Calculated properties

HISS gives a regular As-As bond with added NH near the interface of Al2O3 on As-terminated GaAs(001) (interface 1 (Al2O3 on the upper As-terminated GaAs(001) face), 1.0 Å into the GaAs) (remark: one site in one model; one charge is only metastable; a lower structure may be missing; the passivant doesn't stay bonded at the defect; the defect moves or rebonds away from this site; includes a wider rearrangement of the stack; the same calculation in HSE06 missed its lab check) a thermodynamic charge-state transition energy (0/-1) from the valence band top of GaAs of -0.08 eV.

DFT-r2SCAN predicts that a Zn atom (bonded to 3 O and 1 H; to 4 O without the defect; 1.66 Å from the defect) at interstitial H (charge -1; as H on metal; nearest metals Zn at 1.6 Å, Zn at 1.7 Å, Zn at 2.3 Å, Zn at 2.5 Å and Ga at 2.9 Å) in Ga-Zn-O in the amorphous phase (Ga:Zn at. ratio 1:2) (remark: not checked against measurements; a learned potential made the glass; usually not the lowest form at this charge; without the cell's charged background, about 0.2 eV higher per unit of positive charge; with the core hole its sign may differ) has an initial-state Zn 1s core-level binding energy shift relative to the Zn average in the defect-free film of 0.56 eV and a defect-induced initial-state shift in the Zn 1s binding energy of the same atom of 0.07 eV.